Au<sub>3</sub>Ga<sub>2</sub> [#164] by HISS+SOC → density of states within about 0.2 eV of the Fermi energy 0.221 states/eV per atom
MgLaPd2Ge2 [P-3m1] by r²SCAN → density of states within about 0.2 eV of the Fermi energy 0.508 states/eV per atom, orientationally averaged unscreened plasma frequency 5.015 eV, ħω_p,ab 5.384 eV, Drude plasma energy ħω_p along the c axis 4.181 eV, orientationally averaged ρλ figure of merit 12.46 10⁻¹⁶ Ω m², resistivity–mean free path product in the basal plane 10.85 10⁻¹⁶ Ω m²
MoRuAl [#107] by MS2 → density of states within about 0.2 eV of the Fermi energy 0.513 states/eV per atom, mean Fermi velocity ⟨v<sub>F</sub>⟩ 4.364 10⁵ m/s
EuZn3In [I4mm] by r²SCAN → density of states within about 0.2 eV of the Fermi energy 1.006 states/eV per atom, spin polarization ratio near the Fermi energy 56.33 %, G<sub>VRH</sub> 19.74 GPa, E<sub>VRH</sub> 53.14 GPa, elastic stiffness constant C<sub>11</sub> 94.37 GPa, elastic stiffness constant C<sub>12</sub> 26.80 GPa
Mn3Mo [Immm] by GGA-PBEsol → density of states within about 0.2 eV of the Fermi energy 1.336 states/eV per atom, mean Fermi velocity ⟨v<sub>F</sub>⟩ 2.428 10⁵ m/s, spin polarization ratio near the Fermi energy 45.99 %, G<sub>VRH</sub> 76.74 GPa, E<sub>VRH</sub> 208.8 GPa, largest on-site spin moment 1.539 μ_B
Nb<sub>3</sub>WB<sub>4</sub> [#8] by optB88-vdW → density of states within about 0.2 eV of the Fermi energy 0.295 states/eV per atom
Ga<sub>3</sub>Al<sub>2</sub>Bi<sub>5</sub> [#119] by r²SCAN → density of states within about 0.2 eV of the Fermi energy 0.033 states/eV per atom
Sc<sub>4</sub>AsSb<sub>2</sub>Bi [#10], biaxially strained by -2.4% in the (001) plane by r²SCAN → density of states within about 0.2 eV of the Fermi energy 0.158 states/eV per atom, total energy per atom referenced to zero strain 10.69 meV atom⁻¹, average in-plane stress (σ<sub>xx</sub> + σ<sub>yy</sub>)/2 (tensile > 0) -2.954 GPa